First-principles data

compound & space group & case & theory & remark & highest-frequency Γ mode without LO–TO splitting [cm⁻¹] \\
\hline
Mg$_{2}$In$_{2}$O$_{5}$ & #160 & +3% uniaxial strain along [0001], other dimensions held & GGA-PBEsol & without LO-TO splitting & 662 \\